Simulation summary

Formula & Symmetry & Case & Theory & Remark & Result \\
\hline
BeCu$_2$SiS$_4$ & #121 & - & CAM-B3LYP & - & computed widest gap near the Fermi level 5.747 eV; computed gap between filled and empty levels 5.747 eV \\
ScHfRuCo & #216 & $\mathrm{Ir_{Co}}$, 1 out of 8 & PBEsol+DMFT & - & largest lasting moment of a d shell in the paramagnet 0.345 μB; largest instantaneous moment of a d shell 1.465 μB \\
Ga$_2$BiSbO$_8$ & #65 & - & HSE & - & computed band gap 1.64 eV \\
Cs$_2$AgAuCl$_2$Br$_4$ & #139 & - & GGA-PBEsol & without LO-TO splitting & top optical phonon 306 cm-1 \\
Sc$_3$RuGa$_2$Zn$_3$ & #189 & - & r2SCAN+SOC & - & volume 17.3 Å³/atom \\
Cr$_2$FeAl & #216 & - & SevenNet-0 (machine-learned potential) & - & longitudinal speed of sound in a polycrystal 5.429 km/s; transverse speed of sound in a polycrystal 1.898 km/s; elastic Debye temperature 281.0 K \\
Rh4NiZn & C2/m & (010) surface, 11.8 Å film & GGA-PBEsol & - & density of states within about 0.2 eV of the Fermi level 1.631 states/eV per atom \\
Hf5Si3 & P63/mcm & Sb substituting for Hf (15-fold site), 1 in 20 & AM05 & doubtful: it includes the strain energy of another functional's geometry & substitution energy 2.74 eV \\
(11$\bar{2}$0)-oriented SrCuBi surface & #194 & 9.2 Å thick film & GAM & - & computed band gap 0.21 eV \\
Cd$_3$S$_2$Te & #186 & $\mathrm{Cd_{Te}}^{0}$, periodic cell with 48 atoms & HSE & doubtful: the moment doesn't fit the electron count, so bands are partly filled on this k-mesh & net spin moment of the cell 1.5 μB; largest spin moment on one atom 0.134 μB \\
TlMnVCl$_6$ & #149 & - & r²SCAN & doubtful: the run may have ended in a false, metastable or unconverged electronic or spin state & density of states within about 0.2 eV of the Fermi level 0.589 states/eV per atom; spin polarisation near the Fermi level 100 % \\
Ca$_2$Ir$_2$InSn$_3$ & #8 & - & GGA-PBEsol & without LO-TO splitting & top optical phonon 201 cm-1 \\